Simulation summary

BN (space group F-43m), P on B's site, charge +1, 1 unpaired electron; PBEsol (partly with r2SCAN force constants) + T-matrix (remark: not checked against measurements; the defect's scattering is probably a little low; a charged defect's resonance can depend on the cell's size; leaves out scattering by the defect's spin or reorientation); first (lowest) phonon-scattering resonance frequency, from phase shifts, whether sharp or broad: 11 THz